formula & symmetry & system & method & remark & result & lab value \\
\hline
L12 TiAl$_{3}$ & - & +0.5% uniaxial strain along [110] & r²SCAN & without LO-TO splitting & highest zone-center phonon frequency 359 cm⁻¹ & - \\
rhombohedral KMg$_{2}$Cd$_{2}$Sb$_{3}$ & R$\bar{3}$m, rhombohedral & - & r²SCAN & - & formation energy -0.46 eV per atom & - \\
tetragonal Sc$_{6}$CoIr$_{3}$Sn$_{2}$ & I4mm, tetragonal & - & PBEsol+DMFT & - & largest lasting moment of a d shell in the paramagnet 0.384 μB; largest instantaneous moment of a d shell 1.472 μB; mass enhancement of the quasiparticles 1.215 & - \\
GaVO4 & P2/c & on the lattice of GaTaO4 & DD-r2SCANH+SOC & - & calculated band gap 3.10 eV & - \\
PbGe2Si2 & R3m & - & r²SCAN & - & formation energy 0.23 eV per atom & - \\
tetragonal In$_{2}$S$_{2}$Se & I4$_{1}$md, tetragonal & - & HSE06 & - & calculated band gap 2.70 eV & - \\
Zr6RhNi & Pm-3 & on the lattice of Nb6RhNi & HSE06 & - & density of states within about 0.2 eV of the Fermi level 0.738 states/eV per atom & - \\
tetragonal RbAgSi$_{2}$ & P4/mmm, tetragonal & - & AM05 & - & lowest optical phonon at the zone centre (negative if imaginary) 29.32 cm⁻¹ & - \\
rhombohedral ZrGe$_{2}$N$_{4}$ & R3m, rhombohedral & - & r²SCAN & doubtful & hole mass (harmonic mean over directions) 0.545 m_e & - \\
trigonal SnTiSe$_{2}$Te$_{2}$ & P3m1, trigonal & - & HSE06+D3(BJ) & without LO-TO splitting & highest zone-center phonon frequency 295 cm⁻¹ & - \\
tetragonal LaPd$_{5}$Sn$_{2}$ & I4/mmm, tetragonal & - & LAK & doubtful: it includes the strain energy of another functional's geometry & energy of mixing from Pd3Sn and La3Sn in the Pm-3m structure -73.92 meV/atom & - \\
cubic Zn$_{2}$Sn & Fm$\bar{3}$m, cubic & - & PET-MAD-S 1.6 (machine-learned potential) & - & formation energy 0.15 eV per atom & - \\
trigonal BaSi$_{2}$ & - & - & rev-vdW-DF2 & - & calculated band gap 0.00 eV & BaSi2 (Pnma): band gap 1.3 eV \\
tetragonal YCu$_{4}$Al$_{2}$ & I4/mmm, tetragonal & - & r²SCAN & - & resistivity from phonons at 300 K (in the basal plane) 14.48 μΩ cm; resistivity from phonons at 300 K (along c) 15.99 μΩ cm; electron-phonon coupling constant λ 0.320; electrons' mean free path at 300 K 9.657 nm & - \\
ZrAgZn4 & F-43m & - & MACE-MPA-0 (machine-learned potential) & - & lowest optical phonon at the zone centre (negative if imaginary) 49.32 cm⁻¹ & - \\
Mg2Cd4SeTe5 & P3m1 & - & GAM & - & formation energy -0.44 eV per atom & - \\
rhombohedral ordered Cd$_{0.4}$Hg$_{0.6}$Te & R3m, rhombohedral & -3% biaxial strain in the (0001) plane & r²SCAN & - & energy relative to the unstrained cell 14.88 meV/atom; mean in-plane stress, positive in tension -2.289 GPa & - \\
trigonal Mg$_{3}$HgS$_{2}$Te$_{2}$ & P3m1, trigonal & - & r²SCAN & - & lowest optical phonon at the zone centre (negative if imaginary) 23.95 cm⁻¹ & - \\
monoclinic BaHBrCl & Pm, monoclinic & +0.5% biaxial strain in the (001) plane & r2SCAN+D4 & without LO-TO splitting & highest zone-center phonon frequency 4355 cm⁻¹ & - \\
L1₁-ordered PtCu & - & at 3 GPa & MACE-MPA-0 (machine-learned potential) & - & lowest optical phonon at the zone centre (negative if imaginary) 104.3 cm⁻¹ & - \\
tetragonal HfZrTi$_{2}$As$_{2}$ & I4mm, tetragonal & at 5 GPa & r²SCAN & - & change in volume -3.131 % & - \\
orthorhombic K$_{2}$MgH$_{3}$F & Immm, orthorhombic & at 3 GPa & DD-PBE0 & - & calculated smallest direct gap 6.916 eV & - \\
orthorhombic Sn$_{4}$SSe$_{2}$Te & Pmm2, orthorhombic & - & PET-OMat-S (machine-learned potential) & - & volume 28.9 Å³ per atom & - \\
orthorhombic NaLiTe & Pnma, orthorhombic & - & PBEsol & - & formation energy -0.99 eV per atom & - \\
tetragonal In$_{4}$GaAl$_{3}$As$_{8}$ & P$\bar{4}$m2, tetragonal & on the lattice of In4GaAl3Sb8 & LDA & - & calculated band gap 0.00 eV & - \\
Mn4TlAl & Cmmm & - & HSEsol & without LO-TO splitting & highest zone-center phonon frequency 390 cm⁻¹ & - \\
tetragonal Nb$_{2}$VC$_{3}$ & P4/mmm, tetragonal & - & PET-OMat-S (machine-learned potential) & - & bulk modulus 287 GPa & - \\
cubic BaPt$_{4}$In & F$\bar{4}$3m, cubic & - & HSE06 & - & lowest optical phonon at the zone centre (negative if imaginary) 57.62 cm⁻¹ & - \\
Rb4HClBr2 & P2/m & -3% uniaxial strain along [001], other dimensions held & DD-r2SCANH & - & calculated band gap 6.54 eV & - \\
V2Nb2CN3 & Amm2 & - & PBEsol & - & volume 9.7 Å³ per atom & - \\
beta-Sn & I4$_{1}$/amd, tetragonal & -2.4% uniaxial strain along [100] & HSE06 & - & density of states within about 0.2 eV of the Fermi level 0.400 states/eV per atom; mean Fermi velocity 14.71 10⁵ m/s; uniaxial stress, positive in tension -1.493 GPa & - \\
monoclinic Ta$_{2}$Nb$_{4}$Mo$_{3}$W$_{3}$ & Cm, monoclinic & - & SevenNet-l3i5 (machine-learned potential) & - & shear modulus (Hill average) 48.87 GPa; Young's modulus (Hill average) 137.0 GPa; highest zone-centre vibration of the computed cell 227.8 cm⁻¹; energy of mixing from TaNb2Mo3 and TaNb2W3 in the P2/m structure 0.394 meV/atom; Poisson's ratio (Hill average) 0.401; longitudinal speed of sound in a polycrystal 4.823 km/s & - \\